Relaxed structures from a DFT study of Mn substituting for Ni at the coincidence interface of Si-terminated NiSi2(111) with O-terminated α-quartz SiO2(0001)

They can include metastable forms and reference structures, such as a clean host or a free molecule. Learned potentials proposed many of the starting structures, and made any amorphous part.

A slab (MnNi36O48Si94, net moment 0.8 μB), relaxed in r2SCAN with the first 33 atoms held:
179
Lattice="9.52 3.2978 0 -7.616 6.5957 0 0 0 39.83" pbc="T T F"
Si -4.753 6.442 14.971
Si -0.022 7.899 14.964
Si -1.244 3.285 15.147
Si 3.394 4.51 15.31
O 3.27 1.289 15.575
O 0.032 6.485 15.743
O -1.68 4.636 15.944
O 0.027 9.118 16.041
O -0.311 2.35 16.1
O 2.839 5.8 16.13
O -5.038 5.407 16.185
O 3.867 3.497 16.533
Si -0.934 5.776 16.896
Si 3.783 1.877 17.036
Si 0.15 2.378 17.685
Si 2.154 5.787 17.652
Si 0.15 8.963 17.681
Si -5.512 5.615 17.757
Si 5.957 5.669 17.897
Ni -1.815 7.686 18.267
Ni 2.075 1.288 18.502
Ni 4.016 4.518 18.508
Ni 0.282 4.607 18.478
Ni 7.779 4.514 18.612
Ni 2.062 7.893 18.561
Ni -3.65 4.499 18.675
Si 0.188 0.184 19.118
Si 5.871 3.309 19.104
Si 3.953 6.721 19.136
Si 2.116 3.443 19.202
Si -1.652 3.479 19.181
Si -3.659 6.703 19.183
Si 0.157 6.785 19.164
O 6.503 5.008 6.499
O -1.657 6.467 6.52
O 3 8.059 6.521
O 1.878 3.206 6.593
O 7.27 3.972 7.474
O 2.552 2.158 7.621
O 3.387 6.953 7.63
O -1.05 5.499 7.658
Si 6.282 5.103 8.098
Si -2.122 6.657 8.058
Si 2.555 8.285 8.06
Si 1.559 3.321 8.175
O -3.594 6.278 8.532
O 1.029 8.223 8.508
O 0.139 2.891 8.771
O 4.913 4.625 8.767
O -2.546 2.991 8.954
O -6.208 6.035 9.012
O -1.569 7.863 8.975
O 2.232 4.482 9.077
Si -0.123 8.194 9.63
Si -1.13 3.174 9.729
Si -4.75 6.306 9.652
Si 3.674 4.712 9.792
O -0.964 4.663 10.329
O 2.783 1.159 10.359
O 7.365 3.018 10.396
O 3.718 6.164 10.495
O -4.417 5.137 10.73
O 0.253 7.019 10.68
O -1.153 2.112 10.949
O 3.825 3.552 10.914
Si -0.329 5.698 11.401
Si 3.158 2.21 11.524
Si 4.388 7.217 11.523
Si 7.903 3.998 11.572
O 0.897 5.054 12.246
O 1.782 2.584 12.302
O 9.202 3.349 12.259
O -1.569 6.124 12.334
O 3.186 7.819 12.394
O 4.254 1.545 12.49
O 5.465 6.496 12.488
O 6.717 4.214 12.664
Si 1.13 3.762 13.207
Si 2.36 8.915 13.215
Si -2.459 7.065 13.275
Si 5.925 5.341 13.522
O -0.34 3.454 13.808
O 1.261 8.059 14.028
O -3.474 6.052 14.055
O -6.125 6.486 14.112
O -1.446 7.94 14.193
O 4.628 4.769 14.309
O 2.151 3.993 14.433
O -2.619 2.598 14.681
Si -1.745 7.787 20.621
Si 0.227 4.54 20.741
Si 4.001 4.475 20.738
Si 2.104 1.247 20.752
Si 7.814 4.533 20.819
Si 2.095 7.835 20.787
Si -3.571 4.549 20.857
Ni 5.905 3.386 21.526
Ni 4.013 6.691 21.527
Ni 0.202 0.145 21.584
Ni -1.667 3.431 21.602
Ni 2.107 3.435 21.613
Ni -3.621 6.738 21.599
Ni 0.175 6.744 21.56
Si 0.216 2.329 22.328
Si 4.003 2.324 22.303
Si -5.522 5.611 22.293
Si -1.7 5.641 22.306
Si 2.086 5.639 22.29
Si 5.925 5.607 22.277
Si 0.197 8.93 22.288
Si 5.894 3.422 23.847
Si 0.196 0.137 23.897
Si -1.687 3.434 23.899
Si 2.111 3.424 23.904
Si -3.611 6.705 23.89
Si 0.201 6.744 23.868
Si 4 6.71 23.858
Ni 4.011 2.3 24.632
Ni -5.52 5.59 24.638
Ni -1.684 5.633 24.634
Ni 2.094 5.642 24.636
Ni 5.908 5.626 24.609
Ni 0.184 8.949 24.617
Ni 0.209 2.334 24.665
Si 2.1 1.186 25.41
Si -3.596 4.523 25.4
Si 0.225 4.539 25.445
Si 4 4.521 25.354
Si 7.796 4.554 25.414
Si -1.696 7.824 25.407
Si 2.081 7.828 25.413
Si 3.978 2.246 26.963
Si 0.208 2.334 26.995
Si -1.639 5.642 26.967
Si 5.796 5.684 27.032
Si 0.16 8.972 26.954
Si -5.524 5.469 27.066
Si 2.193 5.675 27.067
Ni 3.99 4.377 27.594
Ni 2.071 1.157 27.69
Ni 0.238 4.532 27.748
Ni -3.48 4.585 27.668
Ni 7.791 4.581 27.696
Ni -1.688 7.824 27.709
Ni 1.963 7.879 27.685
Si 5.894 3.443 28.447
Si 0.169 0.124 28.496
Si -1.677 3.448 28.538
Si 2.099 3.367 28.546
Si -3.608 6.732 28.48
Ni 3.991 6.695 28.531
Si 0.191 6.712 28.559
Si 3.899 4.626 29.878
Si -3.749 4.444 29.97
Si 7.862 4.471 30.032
Si 2.217 7.709 30.012
Si 2.095 1.199 30.061
Si 0.19 4.507 30.133
Si -1.706 7.851 30.067
Ni 5.885 3.482 30.679
Ni -3.608 6.676 30.732
Ni -1.743 3.368 30.84
Ni -7.388 6.616 30.765
Ni 0.164 6.759 30.843
Mn 2.102 3.408 30.887
Ni 3.971 6.636 31.026
Si 4 2.245 31.432
Si -1.734 5.642 31.54
Si 0.265 2.207 31.605
Si -5.482 5.611 31.637
Si 5.947 5.647 31.644
Si 0.167 8.951 31.594
Si 1.984 5.614 31.653
Ni 4.161 4.373 32.285
Si 6.354 3.615 33.135
Si -2.626 4.173 33.147
Si -1.516 2.18 33.154
Si 2.039 3.718 33.224
Si 4.459 7.048 33.297
